Calculated properties

r2SCAN gives InOF (Fddd) a mass per unit volume of 6.27 g/cm³, a decomposition energy (negative if stable) of 68 meV/atom and an atomization energy per atom of 4.28 eV/atom. When it is measured, the density is 6.6 g/cm³.